First-principles data

At the r2SCAN+rVV10 level, the reaction Sb(CH3)3(g) → Sb(CH3)2* + CH3* (dissociative adsorption) at two neighbouring rebonded atoms at a step's foot (bare Si and bare Si) on otherwise H-covered Si(001)-(2×1) with SB steps (rebonded) (4.73 nm² simulation cell) shows a length of the new Sb-Si bond in the product of 2.59 Å and a length of the new C-Si bond in the product of 1.89 Å.